First-principles data

crystal & method & remark & energy at the lower step edge relative to the terrace [eV] \\
\hline
single Cu adatom at an A-type step on Cu(111) with Ge in every other edge site & r²SCAN+rVV10 & the added element's arrangement is assumed & -0.676 \\
single Ir adatom at a triangular-microfacet step edge (B step) on the (111) face of Rh & GGA-PBEsol & the adatom is metastable, as it's lower once it enters or rearranges the surface & -1.331 \\